DFT results

DD-PBE0 on HSE06 geometries run on alpha-aluminum oxide, Sb incorporated on the Al sublattice, charge -1, spin 1/2, about C3 symmetry, nucleus: Sb with 3 O at 2.08 Å, part of the defect and with the most spin finished: ¹²¹Sb quadrupolar coupling constant CQ = 1005 MHz, N↑ − N↓ in the atom's Voronoi cell = 0.543 electrons